DFT results

- unsupported 8-cation-layer Hf0.5Zr0.5O2 (100) slab cleaved from the tetragonal P42/nmc phase, Miller indices referred to a 3.6 × 3.6 × 5.2 Å cell, alternating Hf and Zr planes, 1 NH3 adsorbed per 37 Å² cell on each surface: r2SCAN+rVV10 (remark: not checked against measurements; it may have no barrier to the lower form; only metastable) layer-resolved ECoN averaged over both slab faces, cation layer 1 from the surface 5.9, layer-resolved ECoN averaged over both slab faces, cation layer 2 from the surface 7.0, layer-resolved ECoN averaged over both slab faces, cation layer 3 from the surface 6.4, layer-resolved ECoN averaged over both slab faces, cation layer 4 from the surface 6.6
- clean anatase TiO2(101), intact adsorbed SiF4, adsorbate coverage of 0.86 per nm²: r2SCAN on r2SCAN+rVV10 geometries (remark: at best metastable, as a reacted form is lower) ΔE_vac relative to the adsorbate-free surface 0.73 eV
- Ni2Al3 (space group P-3m1), dissolved Ge, rich limits set by the pure elements or spontaneous vacancies, ignoring other compounds: r²SCAN (remark: this method missed its lab check; this route is in doubt) Q (V_Ni mechanism, equilibrium, Ni-rich, from the most stable site) 7.43 eV, activation energy for Al-vacancy-mediated diffusion at equilibrium under Ni-rich conditions, referenced to the most stable site 2.85 eV, activation energy for Ni-vacancy-mediated diffusion at equilibrium under Al-rich conditions, referenced to the most stable site 3.20 eV, Q (V_Al mechanism, equilibrium, Al-rich, from the most stable site) 3.94 eV
- uncovered (111) face of copper, N atom (in a molecule with no bond to the surface; bonded to H and 2 C) of intact adsorbed pyrrole, adsorbate coverage of 1.14 per nm²: r2SCAN ΔSCF on r2SCAN+rVV10 geometries (remark: its lab check passed, but had no case like this; a charge-transfer final state, so the main line may lie higher) BE(N 1s) relative to the Fermi edge with single-line experimental calibration 400.51 eV
- Si–C bond cleavage by aqueous NH2O⁻ in the low-k organosilicate cluster model Si(OH)F2-CH3, associative pathway, 3 additional explicit waters, etchant concentration 1 mol/L: PBE0-D3(BJ)/SMD//B3LYP-D4 (remark: this method missed its lab check) G_rel of the reactant complex (RC) at 25 °C, with the infinitely separated reactants set to zero -26.6 kJ mol⁻¹, Gibbs energy of the first transition state relative to the separated reactants (2 Si-O bonds form and H transfer, 25 °C) 78.4 kJ/mol, free energy of the adduct intermediate relative to the isolated reactants at 25 °C 32.6 kJ mol⁻¹, Gibbs energy of the Si–C cleavage/H-transfer transition state (TS2) at 25 °C measured from the reactants at infinite separation 91.3 kJ mol⁻¹, ΔG(separated reactants → product complex) at 25 °C -112.5 kJ mol⁻¹
- elementary step CH3OH* → CH2OH* + H* on PF3-covered Rh(111) with 3.0 preadsorbed PF3 per nm², simulation cell of 1.01 nm² in the surface plane: harmonic transition-state theory on rev-vdW-DF2 (remark: this method missed its lab check on clean surfaces' barriers) log10(kf/s⁻¹) at 200 °C 6.7, log10(kf/s⁻¹) at 300 °C 7.7, log10(kf/s⁻¹) at 400 °C 8.4, base-10 logarithm of the per-site reverse rate constant in s⁻¹ at 300 °C and unit coverages 6.6
- α-AlF3(01-12) with one added AlF3 unit, ligand transfer F* + AlCl(CH3)2 → CH3* + AlFCl(CH3), which hands CH3 to the added Al atom (originally bonded to 5 F; already with 1 CH3 in place of as many F), 1.92 nm² cell: r2SCAN+rVV10 (remark: this method missed its lab check on barriers; a higher saddle may lie on the way; a lower path may exist; the barrier may be largely the molecule's release from another site; the saddle covers only part of the step) Ea from the adsorbed state 1.69 eV, TS energy relative to separated reactants -0.57 eV, transition-state energy relative to the adsorbed products 1.97 eV, Ea,overall (largest rise from any state to a later one, incl. desorption) 3.03 eV
- initially bare GaAs(110), after adsorbing 1.5 Br per nm², 1.35 nm² cell: r2SCAN+rVV10 (remark: from a provisional projection) ICOHP_avg,before of retained Ga–As back bonds for surface Ga that ends up bonded to 1 added Br -5.45 eV, mean ICOHP per intact Ga–As back bond in the modified surface, surface Ga carrying 1 added Br -4.74 eV
- α-Al2O3 (space group R-3c), Mg on Al's site next to Zn on Al's site, charge 0, spin 1, about C1 symmetry, nucleus: O with 2 Al at 1.84 to 1.93 Å, 1 Mg at 1.99 Å and 1 Zn at 2.24 Å, with the most spin: HSE06 smallest-magnitude principal value of the ¹⁷O hyperfine tensor 33.9 MHz, ¹⁷O principal hyperfine coupling constant (middle by magnitude) 34.2 MHz, largest-magnitude principal value of the ¹⁷O hyperfine tensor -125 MHz, core contribution to the ¹⁷O Fermi contact term 44.2 MHz
- amorphous oxide of In and Ga in the atomic ratio 1:2, Ga atom (neighbours O at 1.83, 1.88 and 1.91 Å; H at 1.52 Å; nearest metal Ga at 3.09 Å; 1.52 Å from the defect) at interstitial H (charge -1; as H on metal; nearest metals Ga at 1.5 Å, Ga at 2.8 Å, Ga at 3.0 Å, Ga at 3.3 Å and In at 3.4 Å): LAK on r2SCAN geometries (remark: such values missed their lab check; a learned potential made the glass; usually not the lowest form at this charge) nuclear quadrupole coupling constant C_Q of ⁷¹Ga -35.2 MHz, quadrupolar asymmetry parameter ηQ 0.55
- Si2H6(ads) on F-precovered Mo(110) with an F areal density of 7.1 × 10^14 cm⁻², simulation cell of 1.12 nm² in the surface plane: r2SCAN+rVV10//rev-vdW-DF2 (remark: the same calculation in rev-vdW-DF2 missed its lab check on clean surfaces; the layer rearranges into a higher form than its reference, and a lower one may exist; an adsorbate has partly split; an adsorbed state may be short-lived; it may split as it lands) Ead (negative = bound) -4.39 eV
- bare W(110), band of the Mo-F stretch of F bonded to Mo and W (mixed with the W-F stretch of F bonded to Mo and W; 2 modes per cell) at the reacting site after the step MoF6 → MoF5* + F*, 1.1 nm² cell: r2SCAN+rVV10 (remark: such values missed their lab check in r2SCAN+rVV10; the product may have lower forms) min. harmonic freq. in the band 463 cm^-1, position of the band's highest-lying mode in the harmonic approximation 483 cm^-1